1. BaLaAg₃ (space group Cmcm, no. 63): r2SCAN meta-GGA plasma frequency 2.57 eV, √⟨v_F²⟩ 3.43 ×10⁵ m/s, ρ0λ product 28.8 ×10⁻¹⁶ Ω m², minimum plasma frequency 1.86 eV, maximum Drude plasma frequency 3.17 eV, electrical resistivity times electron mean free path (ρ·λ) for transport along the best axis 19.8 ×10⁻¹⁶ Ω m²
2. Ba4SrLa3Te8 (space group R-3m): r²SCAN+rVV10 average volume per atom 38.1 A^3/atom